First-principles data

1. SnGe3Si6 [R3m, rhombohedral]: AM05 (remark: doubtful: it includes the strain energy of another functional's geometry) formation enthalpy 0.06 eV/atom
2. HfZr3Se6Te2 [P3m1, trigonal], under 4.5 GPa: vdW-DF-cx DOS near E_F (about ±0.4 eV) 0.247 states/eV per atom
3. Zr2Ti2S7Se [Cm]: r2SCAN mean Ti-site bond distance (CN = 6) 2.463 Å
4. CuPtNiGa [P4/nmm, tetragonal]: PBEsol+SOC DOS near E_F (about ±0.2 eV) 0.433 states/eV per atom
5. Rh2Pd3 [R-3m, rhombohedral], under 8 GPa: SG4 mean atomic volume 13.7 Å3/atom
6. InGa2Al3As6 [R3, rhombohedral]: r2SCAN Hill shear modulus 41.78 GPa, isotropic Young's modulus in the Voigt–Reuss–Hill (VRH) scheme 105.0 GPa, elastic stiffness constant C11 133.5 GPa, elastic stiffness constant C12 48.40 GPa, elastic stiffness constant C13 32.30 GPa
7. BiTe [Fm-3m, cubic]: PBEsol calculated energy gap 0.00 eV
8. TiW3S6Se2 [R-3m]: PBEsol RI at 589 nm 2.162, RI at 193 nm 2.136
9. Mn5In [Cmmm, orthorhombic]: r2SCAN (remark: doubtful: it relaxed to a cell whose proportions differ from the given one's by over 8%) calculated energy gap 0.00 eV
10. KBiSSe [R3m, rhombohedral], ordering with R3m symmetry, 50% of pairs unlike: PET-OMAD-S+D3(BJ) (machine-learned potential) formation enthalpy -0.88 eV/atom
11. ZrIrNiSn [R3m, rhombohedral], under uniaxial strain of -1.2% in the [11-20] direction: r2SCAN mean atomic volume 16.7 Å3/atom
12. Ta2Co2Al [P4/mbm], +3% biaxial strain in the (001) plane, other dimensions held: LDA (remark: doubtful) strain energy per atom 36.58 meV/atom